Calculated properties

## SrScCoRuAg in P1
DFT-r2SCAN results
volume: 21.5 Å³ per atom

## trigonal Ni9Te2S4 in P321
DFT-r2SCAN results
volume: 14.6 Å³ per atom

## cubic TlPb3Se3I in Pm-3m
r²SCAN+rVV10 results
volume: 31.1 Å³ per atom

## tetragonal GeIr2O7 in P-421m
r²SCAN+rVV10 results
volume: 10.5 Å³ per atom